DFT results

orthorhombic Cd<sub>6</sub>ZnS<sub>7</sub> (F222), Hg atom occupying a Cd lattice site (site 1 of 3), 1 out of 12 | MS1 (remark: doubtful: it includes the strain energy of another functional's geometry) | substitution energy: 1.0 eV
trigonal Sn<sub>2</sub>WMoS<sub>8</sub> (P3m1) | B1WC | calculated width of the largest electronic gap close to E<sub>F</sub>: 0.609 eV | calculated energy gap between occupied and unoccupied states: 0.609 eV
trigonal HfZrC (P3m1), N atom occupying a C lattice site, 1 out of 9 | DFT (r2SCAN) | density of electronic states g(E) within roughly 0.4 eV on either side of the Fermi level: 0.697 states/eV per atom
orthorhombic Bi<sub>4</sub>Se<sub>3</sub>O<sub>4</sub> (Amm2), Sn atom occupying a Bi lattice site (site 1 of 3), 25% Sn doping | DFT (r2SCAN) | unit-cell edge length a: 7.832 Å | cell length b: 3.990 Å | lattice parameter c: 14.19 Å | mean distance between the dopant and its 4 nearest neighbours: 2.295 Å | change in average atomic volume: 1.623 %